DFT results

| formula | space group | functional | result |
|---|---|---|---|
| Cd5S3Te2 | R3m | PET-OMat-S (machine-learned potential) | arithmetic mean of the Voigt and Reuss shear moduli 14.51 GPa; Hill-averaged Young's modulus 39.18 GPa; elastic modulus C11 63.19 GPa; elastic modulus C12 35.28 GPa; elastic modulus C13 30.43 GPa; elastic modulus C33 75.37 GPa |
| Al7P4As2Sb | Cm, monoclinic | SevenNet-l3i5 (machine-learned potential) | arithmetic mean of the Voigt and Reuss shear moduli 33.83 GPa; Hill-averaged Young's modulus 87.37 GPa; ν_H 0.291; empirically estimated Vickers hardness 5.108 GPa; longitudinal sound velocity v_l (polycrystalline) 6.135 km s⁻¹; transverse acoustic velocity v_T in polycrystalline form 3.330 km s⁻¹ |